compound, symmetry, system, theory, remark, result
TS of Si(OCH3)3(CH2CH2CH3) + SiH(OSiH3)3 → Si(OCH3)2(CH2CH2CH3)(Si(OSiH3)3) + CH3OH (gas phase), -, singlet path; second reactant: a molecular model of a hydride; surface modeled: silica, ωB97X-D3(BJ), -, H-O distance (forming bond) 1.08 Å; H-O Mayer bond order (forming bond) 0.61
polar orthorhombic (Pca21) HfO2 with Ba on 3.12% of the cation sites and compensating vacancies on 1.56% of the O sites, -, "(111) film with εxx = εyy = -1% in the film plane, one Hf31BaO63 SQS supercell, homogeneous reversal, former spacer layers carrying the polarization afterwards and former polar layers acting as spacers", PBEsol, not checked against measurements; the saddle didn't fully converge, switching barrier 77.0 meV per formula unit
c-Si, -, "C_i-Ge_Si complex, charge +1, spin 1/2, about Cs symmetry, nucleus: Si with 4 Si at 2.29 to 2.36 Å, 3.39 Å from the atom with the most spin, mean of 2 alike", r2SCAN on HSE06 geometries, "sensitive to the k-mesh; rough, as it's sensitive to the k-mesh; the isotropic part lacks core polarization", isotropic ²⁹Si hyperfine coupling a -38.5 MHz; axial ²⁹Si hyperfine coupling b (A∥ = a + 2b) -5.53 MHz
OH-terminated amorphous HfO2 (6.7 OH nm⁻²), -, "H2O adsorbed on a full inhibitor layer of chlorotrimethylsilane (bound by SiMe3Cl + H* → SiC3H9* + HCl; 2.5 per nm²), in-plane cell area 1.19 nm²", rev-vdW-DF2//r2SCAN+rVV10, r2SCAN+rVV10 missed its lab check on layers' densities and losses; one patch of a glass that a learned potential made, molecular adsorption energy (negative if bound) -0.85 eV
rutile TiO2, #136, "Ga_Ti defect, charge 0, spin 1/2, about C1 symmetry, nucleus: Ti with 6 O at 1.91 to 2.02 Å, 4.57 Å from the atom with the most spin", HSE06, -, principal ⁴⁷Ti hyperfine value (smallest in size) -0.14 MHz; principal ⁴⁷Ti hyperfine value (middle in size) -0.15 MHz; principal ⁴⁷Ti hyperfine value (largest in size) -0.56 MHz; core-polarization part of the isotropic ⁴⁷Ti hyperfine coupling -0.01 MHz
hydroxyl-covered (0001) face of alpha-Al2O3 bearing 15.3 bridged OH groups per square nanometre, -, "Ta atom (in Cl4Ta; bonded to 4 Cl, and to 3 O of the surface) of the adsorbed product of the step O-H* + TaCl5 → O-TaCl4* + HCl, coverage = 0.73/nm2", PBEsol ΔSCF on r2SCAN+rVV10 geometries, "its lab check passed, but had no case like this; its calibration, in a metal, may not carry over; the product may have lower forms; less sure for a transition metal in a compound", "core-level Ta 4f7/2 binding energy (from the vacuum level of the adsorbate-free surface, calibrated to one measured line) 30.28 eV"
amorphous phase of InGaZnO4 (270 K/ps quench), -, "Zn atom (bonded to 5 O; 2.73 Å from the defect) at interstitial H (charge +1; as a hydroxyl; nearest metals Ga at 2.3 Å, Ga at 2.7 Å, Zn at 2.7 Å, In at 2.8 Å and Zn at 3.0 Å)", r2SCAN, "not checked against measurements; a learned potential made the glass; without the cell's charged background, about 0.2 eV higher per unit of positive charge; with the core hole its sign may differ", initial-state Zn 1s binding-energy shift (relative to its element's mean in the defect-free film) -0.08 eV; initial-state Zn 1s binding-energy shift (relative to the same atom without the defect) 0.30 eV
Q³ α-cristobalite SiO2(101) surface (4.9 SiOH nm⁻²), -, "band of the O-H stretch of OH bonded to Si (one mode per cell) at the reacting site before the step O-SiH3* + H2O → O-SiH2(OH)* + H2 (earlier: SiH3(NiPr2) binds at O-H and loses NiPr2 as HNiPr2), 1.6 nm² per periodic cell", rev-vdW-DF2, -, mean length of the stretching bonds 0.974 Å
LuPt2B, #180, r2SCAN-relaxed structure, HSE06, -, "product ρλ of resistivity and mean free path (constant mean free path, along a) 66.4 ×10⁻¹⁶ Ω m²; product ρλ of resistivity and mean free path (constant mean free path, along c) 57.2 ×10⁻¹⁶ Ω m²; product ρλ of resistivity and mean free path (constant mean free path, from the conductivity's mean over directions) 63.0 ×10⁻¹⁶ Ω m²"
a-InGaZnO (In:Ga:Zn = 2:1:1), -, "Zn atom (bonded to 4 O at 1.94 to 2.07 Å), pristine structure from quench run 4", r2SCAN, such values missed their lab check; a learned potential made the glass, quadrupole coupling C_Q of ⁶⁷Zn -19.8 MHz; field-gradient asymmetry η 0.69
Hf adatom on free-standing single-layer 1H-MoS2 with a 21.8° tilt boundary of 5- and 7-fold rings containing Mo-Mo bonds, -, transition-state structure for through-plane migration across the sheet, r2SCAN+rVV10, -, distance from the sheet's mid-plane 0.44 Å; Bader charge of Hf 1.71 e; Hirshfeld moment of Hf 0.12 μB; net spin moment 2 μB; shortest Hf-S distance 2.45 Å; shortest Hf-Mo distance 2.62 Å
β-Ga2O3, C2/m, "Ge on Ga's site next to a vacancy of Ga, in its lowest form at each charge", r2SCAN, the supercell may bias an open shell's anisotropy; not checked against measurements, lowest principal value of the elastic dipole (positive if it expands the crystal) (charge 0) -18.2 eV; middle principal value of the elastic dipole (positive if it expands the crystal) (charge 0) -6.4 eV; highest principal value of the elastic dipole (positive if it expands the crystal) (charge 0) 1.9 eV
wurtzite GaN, P63mc, "interstitial Li, charge +1, no free-carrier scattering, 1e20 defects/cm³, 300 K, relaxation-time approximation", r2SCAN + T-matrix and Boltzmann transport, this method missed its lab check on dopants that give free carriers; the defect's scattering is probably a little low, phonon frequency (below which 50% of the heat is carried) 2.4 THz; phonon mean free path (below which 50% of the heat is carried) 790 nm
bond-breaking step that turns adsorbed CH3N into adsorbed CH2N plus hydrogen adatom on N/Ti-terminated TiN(100), -, -, optB88-vdW//rev-vdW-DF2, not checked against measurements, reaction energy (each species adsorbed separately) 0.72 eV
"tetragonal (P42/nmc) phase of Hf0.5Zr0.5O2 doped with Ca on 6.25% of cation sites, with 3.12% of the O sites vacant for charge compensation", -, "epitaxial constraint: polar phase (001), biaxial strain 0%, orientation of lowest energy for this phase, 1 SQS, Hf15Zr15Ca2O62", r2SCAN+rVV10, "not checked against measurements; the tetragonal cell is distorted, and is tetragonal only on average", mean optical permittivity 4.78
the transition state in the aqueous cleavage of the Ge-H bond of GeH(GeH3)2-H (a cluster model of germanium) by F⁻, -, "6 further explicit waters, etchant at 1 mol/L, direct path with no adduct; at this point: Ge-F forms, Ge-H breaks and H transfer", B3LYP-D4/C-PCM, -, Ge-H distance (bond to the leaving group) 2.113 Å; magnitude of the imaginary frequency 579 cm-1; Ge-F distance (forming bond) 1.928 Å; angle between the forming bond and the bond to the leaving group 177 degrees
Br-covered Nb(110) (0.8 Br atoms per nm² on the terrace), -, "etch step *NbBr + *Br → NbBr2(g) (the Nb is an adatom, and takes Br from the terrace), 1.23 nm² slab cell", r2SCAN+rVV10, the open-shell product is less sure, zero-point correction to the reaction energy (to the separated products) -0.04 eV
"native oxide of tungsten, modeled as amorphous WO3 with 4.1 OH per nm²", -, "reaction C2H3O2* + H* → AcOH at a full inhibitor layer of acetic acid (bound by AcOH + OH* → C2H3O2* + H2O; 3.4 per nm²), in-plane cell area 1.46 nm²", transition-state theory on HSE06-D3(BJ)//r2SCAN+rVV10, r2SCAN+rVV10 missed its lab check on layers' densities and losses; a higher saddle may lie on the way; one patch of a glass that a learned potential made; the loss may only thin the layer, "log10 of the net rate per site in s⁻¹, ignoring competing reactions (150 °C) 2.3; log10 of the net rate per site in s⁻¹, ignoring competing reactions (250 °C) 4.6; log10 of the net rate per site in s⁻¹, ignoring competing reactions (350 °C) 5.9; log10 of the net rate per site in s⁻¹, ignoring competing reactions (450 °C) 6.8"
a-Ga-Zn-O (cation ratio Ga:Zn = 1:2), -, "O atom (neighbours Zn at 1.92 Å (which has 4 O), Zn at 1.96 Å (5 O), Zn at 1.97 Å (4 O), Ga at 2.21 Å (4 O); 2.95 Å from the defect) at an O vacancy (charge +1; the missing O was bonded to 1 Ga and 2 Zn; nearest metals Ga at 1.7 Å, Zn at 1.9 Å, Zn at 2.3 Å, Ga at 3.0 Å and Ga at 3.5 Å)", HSE06 on r2SCAN geometries, not checked against measurements; a learned potential made the glass; this form is never the stable one in HSE06, isotropic ¹⁷O hyperfine coupling -53.4 MHz; principal ¹⁷O hyperfine value (smallest in size) -42.8 MHz; principal ¹⁷O hyperfine value (middle in size) -43.0 MHz; principal ¹⁷O hyperfine value (largest in size) -74.5 MHz
supported Co_2 cluster on bare InP(110), -, "putative global minimum, including any reaction with the surface", HSE06+D3(BJ)//r2SCAN+rVV10, "the same calculation in r2SCAN+rVV10 missed its lab check; an atom lies within the surface; it reacts with the surface, and a lower structure may well be missing; the program warned about an electronic state", binding energy per atom against isolated adatoms (positive if bound) 0.55 eV; binding energy per atom against free atoms (positive if bound) 2.65 eV
gas-phase reaction SiH2I2 → SiHI + HI, -, -, r2SCAN+rVV10//PBE0-D3(BJ), not checked against measurements, reaction enthalpy at 298 K 268.9 kJ/mol
a-InGaZnO (In:Ga:Zn = 4:1:1), -, "Zn atom (bonded to 4 O at 1.89 to 2.06 Å), pristine structure from quench run 3", LAK on r2SCAN geometries, such values missed their lab check; a learned potential made the glass, quadrupole coupling C_Q of ⁶⁷Zn -22.5 MHz
elementary step Al(CH3)2ClF* + * → Al(CH3)2F* + Cl* on RuAl(100) with Al termination, -, -, r2SCAN+rVV10//rev-vdW-DF2, the same calculation in rev-vdW-DF2 missed its lab check, activation barrier from the adsorbed reactant 0.05 eV
Cu(NH3)2(OH)(H2O)2⁺ (aq), -, "square pyramidal, doublet", ωB97M-V/SMD//B3LYP-D4 with no outer waters, -, HOMO energy -9.646 eV; LUMO energy (may be a diffuse state) -0.041 eV; continuum solvation energy -321.2 kJ/mol; dipole moment (about the center of mass) 8.12 D